Computed values

formula  symmetry  system  method  electron affinity [eV]
kyawthuite (BiSbO4)  No. 15  (100) facet, terminated by half a layer of Bi over O, from the bulk band edges  HSE06 hybrid DFT  1.99
Cs3Bi2Br9  P-3m1  (0001) surface, ending in CsBr3 over Bi, from the bulk band edges  HSE06 hybrid DFT  3.38
Ba3InSe4Cl(110) slab  No. 140  terminated by half a layer of Ba2Cl2 over 2 Se, from the bulk band edges  r2SCAN+rVV10  2.62
C11H10Cl2CuIN2S2(010) slab  No. 2  terminated by HCl over H, from the bulk band edges  r2SCAN+rVV10  3.11
omeiite (OsAs2)  No. 58  (101) facet, terminated by As over Os, from the bulk band edges  r2SCAN meta-GGA  4.23
Hg2SnS2Br2(10-2) slab  No. 14  terminated by S over Hg, S and Sn, from the bulk band edges  HSE06 hybrid DFT  3.13
SrAgVO4(101) slab  No. 11  terminated by O over 3 O, from the bulk band edges  HSE06 hybrid DFT  2.97
Ba3Bi2(PO4)4(100) slab  No. 15  terminated by half a layer of Ba over O, from the bulk band edges  r2SCAN meta-GGA  0.37